Ca5(BO3)3F [Cm], wavelength: 589
functional: HSE06 with independent particles
absorption coefficient at 589 nm on HSE06's bands: 0 per μm
electronic permittivity by independent particles on HSE06's bands: 2.63
Abbe number on HSE06's bands: 66.3

S2Ta3 [I4/mmm]
functional: PBEsol+DMFT at 600 K with a fixed double counting
magnetic ions' share of the states at the poorer edge of the gap by DMFT, taken as 0 if there is no gap or a wide band sets it: 0.00 %

AgIn3Sb2Te2 [P-4m2]
functional: DFT-r2SCAN
shear modulus: 18 GPa
Young's modulus: 46 GPa

Ni4Zn [I4/m]
functional: DFT-r2SCAN
density: 9.13 g/cm³
energy above competing phases: 19 meV/atom
cohesive energy: 4.10 eV/atom
states at Fermi level: 0.80 per eV per atom

B2Fe5Ge(112) slab [I4/mcm]
functional: DFT-r2SCAN
surface energy: 2.1 J/m2

F3Ni [R-3]
functional: r²SCAN+U
density: 4.48 g/cm³
energy above competing phases: -94 meV/atom

Ce2Rh4Pt2B [P4/mmm], (112) surface
functional: DFT-r2SCAN
work function: 4.1 eV

alpha-H2Mg [P42/mnm]
functional: DFT-r2SCAN
net magnetic moment: 0.0 μB/atom

InRbTe [Cmcm]
functional: DFT-r2SCAN
density: 4.57 g/cm³
energy above competing phases: 7 meV/atom
cohesive energy: 2.65 eV/atom

AsRb2S3 [C2/m]
functional: DFT-HSE06
computed band gap: 2.9 eV

Tl2Sn2S5 [C2/c]
functional: G0W0@r²SCAN
computed excess of the least direct gap over the band gap by G0W0, before the exciton: 0.05 eV

AlFe(101) slab [P4/mmm]
functional: DFT-r2SCAN
work function: 4.7 eV

ordered Sr0.2Ca0.8O [C2/m]
functional: r²SCANh
formation energy: -3.1 eV/atom

chalcopyrite GeSb2Zn(211) slab [I-42d]
functional: DFT-r2SCAN
surface energy: 0.6 J/m2

MgAl10O16 [R3m]
functional: an optimally tuned hybrid (PBE-based)
tuned share of exact exchange at short range: 36.9 %
spread of the Wannier function that it's tuned on: 0.82 Å²

antiperovskite CFe3Sn
functional: DFT-r2SCAN
bulk modulus: 147 GPa

MgNa4Se6Si2 [C2]
functional: DFT-r2SCAN
shear modulus: 21 GPa
Young's modulus: 51 GPa

HgGa2Se3 [Pmma]
functional: DFT-r2SCAN
net magnetic moment: 0.0 μB/atom

CoFe6Ge [R3m]
functional: DFT-r2SCAN
largest atomic moment: 2.86 μB
magnetisation: 2.13 T
size of the spin polarisation at Fermi level: 39 %
lead of parallel spins over the best other order: 45 meV per magnetic atom

FeGd3O6 [Cmc21]
functional: DFT-HSE06
volume: 14 Å³/atom

As3CaRh5 [Cmcm]
functional: DFT-r2SCAN
formation energy: -0.6 eV/atom

MoO4Zr(110) slab [Cmmm]
functional: DFT-r2SCAN
surface energy: 1.3 J/m2

Ti4VGe3 [I4/mcm]
functional: DFT-r2SCAN
volume: 15 Å³/atom

MoNb3Se8 [Pm]
functional: rev-vdW-DF2
density: 6.52 g/cm³
energy above competing phases: 9 meV/atom
states at Fermi level: 0.75 per eV per atom

kesterite Cu2ZnGeS4 [I-4]
functional: r²SCAN+rVV10
volume: 18 Å³/atom

HfP2 [Pnma]
functional: DFT-r2SCAN
volume: 16 Å³/atom

Ga3SiCN3 [Pm]
functional: DFT-HSE06
computed least direct gap: 3.85 eV

(C4H4N2)(C2I2) [P-1]
functional: the RPA on formation and cohesion (on r²SCAN's orbitals)
cohesive energy by the RPA: 4.24 eV per atom
formation energy by the RPA: 0.32 eV per atom

ErHf2Sn [Cmcm]
functional: DFT-r2SCAN
formation energy: -0.2 eV/atom

Ba5SiO4Cl6 [C2/c]
functional: DFT-HSE06
computed least direct gap: 6.22 eV

švenekite (As2CaH4O8)
functional: r²SCAN+rVV10
shear modulus: 27 GPa
Young's modulus: 67 GPa

KO6SbTe [P-31c]
functional: DFT-r2SCAN
formation energy: -1.5 eV/atom